tetragonal intermetallic Ti₂PdCu (P4/mmm, No. 123) by r²SCAN => plasma frequency 5.14 eV, rms Fermi velocity 4.42 ×10⁵ m/s, resistivity times mean free path 8.62 ×10⁻¹⁶ Ω m², lowest plasma frequency 5.06 eV, highest plasma frequency 5.30 eV, resistivity times mean free path along best axis 8.50 ×10⁻¹⁶ Ω m²
3R-Ta₂CS₂ (R3̄m, No. 166) by r²SCAN+rVV10 => plasma frequency 4.19 eV, rms Fermi velocity 6.16 ×10⁵ m/s, resistivity times mean free path 18.9 ×10⁻¹⁶ Ω m², lowest plasma frequency 1.62 eV, highest plasma frequency 5.00 eV, resistivity times mean free path along best axis 13.3 ×10⁻¹⁶ Ω m²
trigonal CoPtAsO₆ (P3̄1c, No. 163) by r²SCAN+U => plasma frequency 1.47 eV, rms Fermi velocity 1.59 ×10⁵ m/s, resistivity times mean free path 37.4 ×10⁻¹⁶ Ω m², lowest plasma frequency 1.38 eV, highest plasma frequency 1.65 eV, resistivity times mean free path along best axis 31.9 ×10⁻¹⁶ Ω m²
rhombohedral intermetallic Sr₂Pd₇ (R3̄m, No. 166) by r²SCAN => plasma frequency 2.97 eV, rms Fermi velocity 2.95 ×10⁵ m/s, resistivity times mean free path 19.5 ×10⁻¹⁶ Ω m², lowest plasma frequency 2.83 eV, highest plasma frequency 3.04 eV, resistivity times mean free path along best axis 19.0 ×10⁻¹⁶ Ω m²
Y3AuZn2 (P4/mmm) by r²SCAN => plasma frequency 3.81 eV, rms Fermi velocity 4.26 ×10⁵ m/s, resistivity times mean free path 15.2 ×10⁻¹⁶ Ω m², lowest plasma frequency 3.31 eV, highest plasma frequency 4.04 eV, resistivity times mean free path along best axis 13.8 ×10⁻¹⁶ Ω m²
cubic intermetallic CrZn₇ (Fm3̄m, No. 225) by r²SCAN => plasma frequency 4.49 eV, rms Fermi velocity 6.03 ×10⁵ m/s, resistivity times mean free path 16.8 ×10⁻¹⁶ Ω m²
cubic intermetallic CuInSn (F4̄3m, No. 216) by r²SCAN => plasma frequency 7.72 eV, rms Fermi velocity 11.7 ×10⁵ m/s, resistivity times mean free path 10.2 ×10⁻¹⁶ Ω m²
monoclinic intermetallic Mo₂Ni₃Ir₄ (C2/m, No. 12) by r²SCAN => plasma frequency 3.82 eV, rms Fermi velocity 2.75 ×10⁵ m/s, resistivity times mean free path 10.3 ×10⁻¹⁶ Ω m², lowest plasma frequency 3.67 eV, highest plasma frequency 4.06 eV, resistivity times mean free path along best axis 9.31 ×10⁻¹⁶ Ω m²
orthorhombic HfZr₂IrAg₂Al₃ (Amm2, No. 38) by r²SCAN => plasma frequency 2.90 eV, rms Fermi velocity 3.04 ×10⁵ m/s, resistivity times mean free path 19.3 ×10⁻¹⁶ Ω m², lowest plasma frequency 2.56 eV, highest plasma frequency 3.43 eV, resistivity times mean free path along best axis 15.1 ×10⁻¹⁶ Ω m²
TmCu4Al8 (I4/mmm) by r²SCAN => plasma frequency 4.49 eV, rms Fermi velocity 6.78 ×10⁵ m/s, resistivity times mean free path 17.3 ×10⁻¹⁶ Ω m², lowest plasma frequency 4.44 eV, highest plasma frequency 4.59 eV, resistivity times mean free path along best axis 16.3 ×10⁻¹⁶ Ω m²
monoclinic Na₂CrHf₂Te₆ (sodium chromium hafnium telluride) (C2/m, No. 12) by r²SCAN+rVV10 => plasma frequency 0.67 eV, rms Fermi velocity 2.16 ×10⁵ m/s, resistivity times mean free path 267 ×10⁻¹⁶ Ω m², lowest plasma frequency 0.37 eV, highest plasma frequency 0.88 eV, resistivity times mean free path along best axis 167 ×10⁻¹⁶ Ω m²
rhombohedral intermetallic Y₃Fe₈Ni (R3̄m, No. 166) by r²SCAN => plasma frequency 3.13 eV, rms Fermi velocity 3.31 ×10⁵ m/s, resistivity times mean free path 18.7 ×10⁻¹⁶ Ω m², lowest plasma frequency 2.70 eV, highest plasma frequency 3.33 eV, resistivity times mean free path along best axis 16.6 ×10⁻¹⁶ Ω m²
monoclinic intermetallic Rh₃Pt (C2/m, No. 12) by r²SCAN => plasma frequency 8.24 eV, rms Fermi velocity 5.17 ×10⁵ m/s, resistivity times mean free path 4.01 ×10⁻¹⁶ Ω m², lowest plasma frequency 7.64 eV, highest plasma frequency 8.57 eV, resistivity times mean free path along best axis 3.65 ×10⁻¹⁶ Ω m²
hexagonal intermetallic La₆AuAl₂ (P6̄2m, No. 189) by r²SCAN => plasma frequency 2.34 eV, rms Fermi velocity 2.29 ×10⁵ m/s, resistivity times mean free path 23.9 ×10⁻¹⁶ Ω m², lowest plasma frequency 1.90 eV, highest plasma frequency 3.03 eV, resistivity times mean free path along best axis 16.2 ×10⁻¹⁶ Ω m²
Pt2Te3S (C2/m) by r²SCAN+rVV10 => plasma frequency 1.71 eV, rms Fermi velocity 3.79 ×10⁵ m/s, resistivity times mean free path 67.3 ×10⁻¹⁶ Ω m², lowest plasma frequency 1.45 eV, highest plasma frequency 1.84 eV, resistivity times mean free path along best axis 60.4 ×10⁻¹⁶ Ω m²
orthorhombic intermetallic MnNi₁₄Ga (Amm2, No. 38) by r²SCAN => plasma frequency 4.73 eV, rms Fermi velocity 3.08 ×10⁵ m/s, resistivity times mean free path 9.08 ×10⁻¹⁶ Ω m², lowest plasma frequency 4.38 eV, highest plasma frequency 5.11 eV, resistivity times mean free path along best axis 6.97 ×10⁻¹⁶ Ω m²